Simulation summary

gaseous NbS2⁺, singlet, cation of: niobium disulfide | ωB97X-D3(BJ) | charge on the Nb atom from Hirshfeld population analysis (HPA) 1.10 e | net charge on each S atom from Hirshfeld population analysis -0.05 e
isolated Cl2 molecule on unsupported graphene with a V6 pore (one hexagon removed) lined by 6 N atoms in place of C, in its well within the opening | r²SCAN+rVV10 | COM distance from the sheet midplane 0.00 Å | lateral offset d∥ of the centre of mass relative to the defect centre 0.00 Å | acute angle between the molecule's axis and the sheet's normal 0 degrees | Bader charge of the molecule 0.05 e | shortest interatomic distance between the molecule's chlorine and the sheet's nitrogen 3.02 Å | Cl-Cl bond length in the molecule 1.953 Å
amorphous In-Ga-Zn-O (In:Ga:Zn = 1:3:6), Zn atom (neighbours O at 1.90, 1.92, 1.93 and 1.94 Å; nearest metal Zn at 2.89 Å; 4.36 Å from the defect) at an O vacancy holding two H (charge +1; as two H on metals; the missing O was bonded to 4 Zn; nearest metals Zn at 1.8 Å, Zn at 2.1 Å, Zn at 2.5 Å, Zn at 2.8 Å and Ga at 3.4 Å) | LAK on r²SCAN geometries (remark: a learned potential made the glass; the structure isn't a minimum in HSE06; this form is never the stable one in HSE06) | integrated s spin density within the atom's PAW sphere -0.011 electrons | atomic p spin population (PAW sphere) 0.007 electrons | nd↑ − nd↓ in the atom's PAW sphere 0.097 electrons
HCl-covered Ge(100), 4.7 molecules/nm² adsorbed on the clean p(2×2) buckled-dimer reconstruction, removal of one surface atom as GeCl2(g), surface unit cell of 1.28 nm² | HSE06//r²SCAN+rVV10 (remark: not checked against measurements; a rebuilt layer, which a real surface needn't reach; an upper bound) | energy cost of removal at the easiest site found, with any ligands abstracted from the surface 1.88 eV
rammelsbergite (NiAs2) [Pnnm], r2SCAN-optimized geometry with lattice parameters c < a < b | HSE06 | G/A (ballistic) across (001) 0.439 ×10¹⁵ S/m² | G/A (ballistic) across (100) 0.378 ×10¹⁵ S/m² | G/A (ballistic) across (010) 0.396 ×10¹⁵ S/m² | G/A (ballistic) across (110) 0.392 ×10¹⁵ S/m² | G/A (ballistic) across (101) 0.445 ×10¹⁵ S/m² | G/A (ballistic) across (011) 0.436 ×10¹⁵ S/m²
In-Ga-O in the amorphous phase (In:Ga at. ratio 3:1), In atom (bonded to 5 O; 3.92 Å from the defect) at an O vacancy holding one H (charge +1; as H on metal; the missing O was bonded to 3 In and 1 Ga; nearest metals Ga at 1.7 Å, In at 2.2 Å, In at 2.5 Å, Ga at 3.3 Å and In at 3.4 Å) | r2SCAN (remark: such values missed their lab check, which had only other elements; a learned potential made the glass; the sign means little, as η is near 1) | ¹¹⁵In NMR quadrupolar coupling parameter C_Q 151 MHz | electric field gradient asymmetry parameter 0.95
second intermediate in the aqueous cleavage of the Si-Ge bond of SiH(OH)2-GeH3 (a cluster model of SiGe) by F⁻, 3 further explicit waters, etchant at 1 mol/L, associative path; at this point: with the bond broken and a new group on the center | ωB97M-V/SMD//B3LYP-D4 | IAO-derived charge of the silicon center 1.73 e | IAO-derived partial atomic charge on the Ge being displaced -0.36 e | WBI(Si–F, new bond) 0.60
cubic Mo [Im-3m], step running along [0-11] that results from misorientation towards (100) on the (211) surface, single-layer height, without reconstruction | r²SCAN+rVV10 on rescaled PBEsol geometries (remark: not checked against measurements; fitted to a few narrow terraces) | step interaction parameter A (E_int/L = A/w² for step length L and terrace width w) -358 meV Å
wurtzite AlN with O on 6.25% of the anion sites and compensating vacancies on 2.08% of the cation sites, (0001) film at +3% biaxial strain, Al47N45O3 cell | r²SCAN+rVV10 (remark: not checked against measurements) | unit-cell edge length a 3.197 Å | cell parameter c 4.866 Å
CH3CNCH3 adsorbed on Ru(10-11) | r²SCAN+rVV10//rev-vdW-DF2 (remark: the same calculation in rev-vdW-DF2 missed its lab check) | E_form (ref. CH4(g), NH3(g), H2(g)) 1.46 eV
the (301)[010] symmetric tilt grain boundary in C11b WSi2 | PBEsol (remark: not checked against measurements) | ideal work of separation 4.03 J/m^2
wurtzite AlN with Ca on 4.17% of the cation sites and Hf on 4.17% of the cation sites, stress-free, one quasi-random Al44Ca2Hf2N48 cell | r²SCAN+rVV10 | mass density 3.686 g cm⁻³ | effective IR-active phonon frequency for E ⊥ c 651 cm^-1 | effective polar phonon frequency parallel to c 576 cm^-1
gas-phase proton-transfer reaction SiH2Cl2 + HCl → SiHCl3 + H2 | transition-state theory with Eckart tunneling on r²SCAN-D4//ωB97X-D3(BJ) (remark: the same calculation in ωB97M-V missed its lab check on rates) | log₁₀ of the rate coefficient in cm³ molecule⁻¹ s⁻¹ at 100 °C in the high-pressure limit -31.3 | log₁₀ of the rate coefficient in cm³ molecule⁻¹ s⁻¹ at 200 °C in the high-pressure limit -27.4 | log₁₀ of the rate coefficient in cm³ molecule⁻¹ s⁻¹ at 300 °C in the high-pressure limit -24.8 | log₁₀ of the rate coefficient in cm³ molecule⁻¹ s⁻¹ at 400 °C in the high-pressure limit -22.9
non-crystalline InGaZnO4, O atom (of a hydroxyl; neighbours Ga at 1.96 Å (which has 5 O), Zn at 2.12 Å (4 O), In at 2.40 Å (5 O); H at 0.996 Å; 1.0 Å from the defect) at interstitial H (charge +1; as a hydroxyl; nearest metals Ga at 2.5 Å, Zn at 2.6 Å, Zn at 2.7 Å, In at 2.7 Å and Zn at 3.1 Å) | r²SCAN with a full core hole (remark: such values missed their lab check; a learned potential made the glass) | E_onset(with defect) − E_onset(without defect) for the same atom's O K-edge absorption 2.14 eV | O K-edge XANES centroid shift (same atom, with defect minus without) 0.74 eV
monoclinic InAl7N8 [Cm], Ni_Al center, ordered compound, not a random alloy, Wyckoff site 2a, 4 × N at d_avg = 1.91 Å | r²SCAN with HSE06 band edges (remark: not converged with the cell's size; less sure for a partly filled d or f shell; a charge may not be stable; the host's gap may be too narrow; this method missed its lab check) | (2+/+) thermodynamic transition level above the valence band edge 0.00 eV | (2+/+) thermodynamic transition level below the conduction band edge 4.53 eV
AlOF in the amorphous phase, reaction Al* + TMEDA(g) → Al(TMEDA)* (TMEDA = tetramethylethylenediamine) at a top Al atom (originally bonded to 4 F and 2 O), with surface reconstruction, 1.39 nm² surface cell | ωB97M-V//r²SCAN+rVV10 (remark: not checked against measurements; a state may be metastable; one site of one small amorphous model) | reaction energy of the ligand's uptake -1.79 eV